Within r2SCAN on HSE06 geometries, strontium on the hafnium site paired with zirconium on the hafnium site in m-hafnia (charge -1, spin 1/2, about C1 symmetry, nucleus: O with 1 O at 2.09 Å and 4 Hf at 2.18 to 2.42 Å, 2.09 Å from the atom with the most spin) is found to have a C_Q(¹⁷O) of -6.02 MHz and a ∫(ρ↑ − ρ↓) dV over the atom's Voronoi cell of 0.395 electrons.

An O atom (of a hydroxyl; neighbours Ga at 1.90 Å (which has 4 O), In at 2.22 Å (6 O), In at 2.47 Å (6 O); H at 1.038 Å; 1.04 Å from the defect) at interstitial H (charge -1; as a hydroxyl; nearest metals Ga at 2.3 Å, Ga at 2.4 Å, In at 2.8 Å, In at 2.8 Å and Zn at 2.9 Å) in amorphous In-Ga-Zn-O (In:Ga:Zn = 1:1:2) was studied in HSE06 ΔSCF on r2SCAN geometries (remark: a learned potential made the glass; it may ionize in a larger cell; metals trap two of the electrons, and in HSE06 such forms are almost never as stable as charge +1; includes a lasting rearrangement of the glass; without the cell's charged background, about 0.2 eV higher per unit of positive charge), where its O 1s core-level binding energy shift relative to the O average in the defect-free film equals 1.28 eV.

Within r2SCAN meta-GGA, titanium on the silicon site paired with interstitial hydrogen in β-silicon nitride (total spin moment of 0 μB in the -1 charge state and 1 μB in the -2 charge state) is found to have a configuration-coordinate difference ΔQ between the q = -1 and q = -2 equilibrium geometries of 1.25 amu^½ Å and a largest shift in atomic position between the relaxed -1 and -2 charge states of 0.13 Å.

Within HSE06 on r2SCAN geometries, 1.5×10²¹ cm⁻³ Pb-doped Si3Ge (P-4m2 host, Si-site dopant fraction 4.17%) (ordered alloy, periodic neutral dopants, site beside 2 Si and 2 Ge, undoped r2SCAN lattice, site symmetry mm2, no SOC) (remark: this method missed its lab check; another form is close in energy, and other methods may prefer it) is found to have a computed Δ(E_C − E_V) on doping for the host-like band edges of -0.107 eV.

Within HSE06 hybrid DFT, the oxygen vacancy with 2 added hydrogen atoms near the interface of Al2O3 on Ga-terminated GaAs(001) (0.1 Å into the amorphous Al2O3 from interface 1, the upper cation-terminated (001) face of GaAs against Al2O3) (remark: one site in one model; includes a wider rearrangement of the stack; a lower structure may be missing; not checked against measurements) is found to have a passivation reaction energy relative to H2 molecules, with the Fermi level at GaAs midgap (negative if exothermic) of 0.87 eV.

Within HSE06 on r2SCAN+rVV10 geometries, B3 (zinc blende) ZnO containing 4.17 at.% substitutional Li (cation-site basis) and 2.08% compensating V_O (O-site basis) (fully relaxed Zn46Li2O47 supercell, one special quasi-random structure) (remark: not checked against measurements) is found to have a VBM position with the wurtzite VBM as zero, anion-aligned of 0.00 eV and a LUMO level relative to the wurtzite phase's LUMO, aligned at the anions of -0.10 eV.

Within HSE06-D3(BJ)//r2SCAN+rVV10, the reaction F* + H* → HF(g) (recombinative desorption) at the two atoms of one dimer (Ge-F and Ge-H) on otherwise Cl-terminated Ge(001)-(2×1) (lateral cell area of 2.56 nm²) (remark: not checked against measurements) is found to have a reaction energy ΔE_r to the isolated products of 1.44 eV, an energy of reaction to the adsorbed products (desorption not included) of 0.92 eV and a desorption energy of the gaseous product of 0.52 eV.

aqueous [Sc(C3H3O4)(H2O)5]²⁺ (pentagonal bipyramidal, singlet, ligand bound by 2 carboxyl O, protonated at carboxyl O; ligand, in any protonation state: malonate) was studied in ωB97M-V/SMD//B3LYP-D4 with 12 explicit outer waters, where its net intrinsic atomic orbital charge of the outer-sphere water molecules equals 0.78 e.

Within DD-PBE0 on HSE06 geometries, interstitial Mn in zinc-blende SiGe (F-43m) (an ordered alloy, charge +1, spin 2, about C3v symmetry, nucleus: Ge with 4 Si at 2.40 to 2.46 Å and 1 Mn at 2.81 Å, 2.81 Å from the atom with the most spin, mean of 3 alike) (remark: the isotropic part lacks core polarization) is found to have an isotropic hyperfine coupling A_iso of the ⁷³Ge nucleus of -2.37 MHz and a ⁷³Ge dipolar hyperfine constant T (A∥ = a_iso + 2T) of -0.74 MHz.

AlAs (F-43m) (in tension along [221], other stresses relaxed) was studied in r2SCAN meta-GGA, where its deformation energy ΔE at 1% strain in tension equals 0.9 meV/atom, its deformation energy ΔE at 2.5% strain in tension equals 5.6 meV/atom, its deformation energy ΔE at 5% strain in tension equals 21.7 meV/atom, its deformation energy ΔE at 7.5% strain in tension equals 47.0 meV/atom, its deformation energy ΔE at 10% strain in tension equals 80.2 meV/atom and its deformation energy ΔE at 12.5% strain in tension equals 119.8 meV/atom.

solid Tl4(OtBu)4 (P-43n phase, molecular solid, 8 formula units in each primitive cell) was studied in rev-vdW-DF2, where its mean r(Tl–O) equals 2.521 Å, its shortest intermolecular H···H distance equals 2.17 Å, its shortest intermolecular carbon–hydrogen contact distance equals 2.97 Å, its shortest intermolecular C···C distance equals 3.96 Å and its shortest intermolecular thallium–carbon contact distance equals 3.93 Å.

Within rev-vdW-DF2, MoH2Cp2 adsorbed on Si-terminated tetragonal MoSi2(112) precovered with 3.6 N(CH3)2 per nm² (lateral cell area: 1.65 nm²) (remark: this method missed its lab check on clean surfaces) is found to have an adsorption energy (negative values indicate binding) of -0.48 eV.

A Hf atom (in C16H41HfN4; bonded to 4 N, and to O of the surface) of reacted Hf(NEt2)4 (turned into C16H41HfN4 (with H from the slab, on O)) on Si(100)-(2×1) with one OH and one H coadsorbed on each dimer in a non-alternating arrangement along the row (areal coverage of 0.42 per square nanometer) was studied in r2SCAN on r2SCAN+rVV10 geometries (remark: the surface is metastable, as it has a lower form; other products may be lower), where its atoms-in-molecules (AIM) charge on Hf in the ground state equals 2.42 e, its final-state partial charge on Hf from Bader analysis, including the charge of the core hole equals 2.41 e and its number of electrons gained by the adsorbate on core-hole formation from Bader analysis, which overestimates the charge transfer equals 0.23.

Within rev-vdW-DF2, the reaction HI* → H* + I* on Ru(0001) precovered with 1.3 hfac per nm² (1.59 nm² cell, hfac: hexafluoroacetylacetonate) (remark: this method missed its lab check on clean surfaces' barriers; any barrier to entering the layer is left out; the saddle is mainly another motion than the bond's breaking) is found to have a transition-state level on the energy profile, with the gas-phase reactant as zero of -0.96 eV.

C on O's site next to Ga on Al's site in α-Al2O3 (R-3c) (charge +2, atom: Al with 5 O at 1.78 to 2.02 Å and 1 C at 2.05 Å, 2.0 Å from the defect) was studied in r2SCAN ΔSCF (remark: such values missed their lab check, which had only other elements), where its Al 2p core-electron binding energy shift (ΔCEBE) relative to the pristine lattice equals 0.79 eV, its initial-state contribution to the Al 2p core-level shift relative to the perfect crystal equals 0.97 eV and its final-state term of the Al 2p CLS (referenced to the defect-free bulk) equals -0.18 eV.

Within RPBE on r2SCAN geometries, antimony on the titanium site in cubic titanium mononitride (#225) (remark: not checked against measurements) is found to have a Sb impurity formation energy, referenced to bulk Sb and bulk Ti of 7.80 eV.

Within DD-r2SCAN, nitrogen on the oxygen site paired with a vacancy on the gallium sublattice in beta-gallium(III) oxide (#12) (CN(Ga site) = 4 O at 1.84 Å on average, CN(O site) = 3 Ga at 1.87 Å on average, total moment 0 μ_B in the +2 charge state and 1 μ_B in the +1 charge state) (remark: one charge is never the lowest (negative U); the same atoms are lower as another defect; it has rearranged away from the named sites) is found to have a configuration-coordinate difference ΔQ between the q = +2 and q = +1 equilibrium geometries of 2.87 amu^½ Å and a largest shift in atomic position between the relaxed +2 and +1 charge states of 0.19 Å.

Within DD-r2SCAN, iron on the gallium site paired with interstitial lithium in alpha-gallium(III) nitride (charge-state-specific ground-state geometry) (remark: not checked against measurements) is found to have a lowest principal value of the elastic dipole tensor for q = +1, E_F = E_VBM (positive = expansive) of 5.1 eV, an intermediate principal double-force moment of the defect (elastic dipole, positive = expansive), charge +1, Fermi level at the top of the valence band of 9.0 eV and a maximum principal elastic dipole, charge +1, E_F − E_VBM = 0 (positive for expansion) of 9.2 eV.

The band of the umbrella of CH3 bonded to Si (3 modes per cell) at the reacting site before the step SiMe3* → SiMe2* + Me* (earlier: SiMe3(NMe2) dissociates at its bond to NMe2) on bare Ir(111) (1.0 nm² cell) was studied in r2SCAN+rVV10 (remark: such values missed their lab check in r2SCAN+rVV10), where its intensity-weighted average harmonic wavenumber equals 1247 cm^-1 and its ν̃_harm with H replaced by ²H equals 975 cm^-1.

Within DD-PBE0, interstitial F in amorphous Ga-Zn oxide (Ga:Zn = 1:1) (Fermi level at the conduction band minimum, against ½F2) (remark: a learned potential made the glass; not checked against measurements) is found to have a standard deviation of the formation energy over sites, charge state -1 of 0.32 eV.

the second transition state in the aqueous cleavage of the Si-Ge bond of SiH2(GeH3)-GeH3 (a cluster model of SiGe) by HF (4 further explicit waters, etchant at 1 mol/L, associative path; at this point: Si-Ge breaks) was studied in B3LYP-D4/C-PCM, where its Si–Ge distance to the leaving group equals 2.876 Å and its modulus of the imaginary frequency ω_i equals 82 cm^-1.

The etch step (*O)3Si(CH3) + HF(g) + HF(g) → (*O)3SiF + CH4(g) + HF(g) (HF replacing CH3, with a second HF as the proton's relay) on α-cristobalite SiO2(101) surface with 4.9 Si-CH3 groups per nm² (1.63 nm² slab model) was studied in r2SCAN+rVV10, where its computed gap between the highest occupied and lowest unoccupied levels of the thin slab before reaction, including surface states equals 6.68 eV, its computed band gap of the thin slab at the transition state, including surface states equals 6.69 eV and its computed thin-slab band gap including surface states after the reaction step and removal of any gaseous product equals 6.78 eV.

A C atom (in C2H5S; bonded to 3 H and C) of reacted EtSH (split into C2H5S (on Zn) and H (on O)) on bare (10-10) facet of hexagonal wurtzite ZnO (areal coverage of 0.75 per square nanometer) was studied in PBEsol ΔSCF on r2SCAN+rVV10 geometries (remark: its lab check passed, but had no case like this; other products may be lower), where its C 1s core ionization energy (relative to the vacuum level of the surface with no adsorbate, calibrated using one experimental peak) equals 289.82 eV.

Within HSE06 ΔSCF on r2SCAN+rVV10 geometries, an O atom (bonded to C, and to Zr of the surface) of intact adsorbed tricarbonyl(1,3-cyclohexadiene)ruthenium on surface-hydroxylated m-ZrO2(-111) (4.5 OH_br/nm²) (areal coverage of 0.75 per square nanometer) (remark: its lab check passed, but had no case like this) is found to have an O 1s core ionization energy (relative to the vacuum level of the surface with no adsorbate, calibrated using one experimental peak) of 538.72 eV and an O 1s core-level shift with respect to the substrate line of 4.09 eV.

Iron on the aluminum site in rhombohedral perovskite LAO (total spin moment of 3 μB in the +2 charge state and 2 μB in the +1 charge state) was studied in DD-r2SCAN (remark: the spin is unsure; a lower electronic state was found; such values missed their lab check), where its E(q = +2, R_eq of q = +1) − E(q = +2, R_eq of q = +2) equals 0.73 eV, its electron–phonon coupling strength (Huang–Rhys factor) in charge state +2, from the geometry of charge state +1 equals 14, its effective phonon energy at charge +2, +2/+1 configuration coordinate equals 40 meV, its E(q = +1, R_eq of q = +2) − E(q = +1, R_eq of q = +1) equals 0.77 eV, its electron–phonon coupling strength (Huang–Rhys factor) in charge state +1, from the geometry of charge state +2 equals 15 and its effective phonon energy at charge +1, +2/+1 configuration coordinate equals 42 meV.

Lanthanum on the hafnium site paired with titanium on the hafnium site in hafnon (hafnium orthosilicate) (charge +1, spin 1, about C1 symmetry, nucleus: Hf with 8 O at 2.04 to 2.29 Å, 8.56 Å from the atom with the most spin) was studied in DD-PBE0 on HSE06 geometries, where its ∫(ρ↑ − ρ↓) dV over the atom's Voronoi cell equals -0.013 electrons.

The reaction W-O + H2 → W-H + H-O of one molecule with one W-O bond in WO3 in the amorphous state (typical W–O bond (1.69 Å) whose attacked W has 5 O neighbours and whose leaving O has 1 W neighbours) was studied in r2SCAN+rVV10 (remark: barely checked against measurements; a learned potential made the glass; its cells are open ones, with large voids; probably about 0.2 eV too low, to judge by coupled cluster on molecules; the search is unsure in glasses with a metal; reducing the cations instead may be far more favourable; the attacked bond doesn't fully break), where its E_TS (vs. free gas + empty glass) equals 1.74 eV and its E_act with respect to the molecule's most favorable state next to the bond equals 1.82 eV.

a (100) superlattice of anatase TiO2 and SiO2 (2 and 2 cation planes in turn, stress-free, space group P2/m, the ideal anatase cell's axes) was studied in PBEsol on r2SCAN+rVV10 geometries (remark: not checked against measurements), where its site-averaged aa component of the O Born effective charge tensor equals -2.18 e, its mean Born effective charge Z*_bb of O equals -2.60 e and its mean cc component of the Born effective charge tensor of O equals -2.22 e.

hexagonal tungsten carbide (#187) (WC-type, uniaxial compression along [2-1-10], other stress components relaxed) was studied in DFT (PBEsol) (remark: the structure may change to another form before the highest stress; past the first instability in r2SCAN), where its compressive true stress σ_true at 21.5% compressive strain equals 214.4 GPa, its compressive true stress σ_true at 22% compressive strain equals 214.3 GPa, its compressive true stress σ_true at 24% compressive strain equals 223.2 GPa, its compressive true stress σ_true at 26% compressive strain equals 251.2 GPa, its compressive true stress σ_true at 28% compressive strain equals 286.8 GPa and its compressive true stress σ_true at 30% compressive strain equals 332.1 GPa.

Within r2SCAN+rVV10, rock salt ZnS with Cd on 41.7% of the cation sites (stress-free, one quasi-random Zn28Cd20S48 cell) (remark: this method missed its lab check) is found to have an energy referenced to the wurtzite polymorph of 343.1 meV per formula unit.

Within r2SCAN on HSE06 geometries, lithium on the aluminum site paired with a vacancy on the nitrogen sublattice in w-aluminum nitride (charge 0, spin 1/2, about Cs symmetry, nucleus: N with 4 Al at 1.84 to 1.93 Å, 3.14 Å from the atom with the most spin, mean of 2 alike) (remark: in a test radical the isotropic part was over 25% off the all-electron value) is found to have a ¹⁴N isotropic hyperfine coupling constant of 5.99 MHz and a dipolar hyperfine coupling T of ¹⁴N (A∥ = A_iso + 2T) of 1.55 MHz.

Within DFT (PBEsol), a 2-atom Sb cluster on monolayer MoTe2 (lowest form found, unreacted with the surface) (remark: the same calculation in r2SCAN+rVV10 missed its lab check) is found to have an energy per atom to break the cluster up completely into isolated adatoms on the surface of 1.28 eV, an energy cost of splitting off one atom as an isolated adatom of 2.56 eV and a per-atom atomization energy of the supported cluster, to free atoms and the bare surface of 1.89 eV.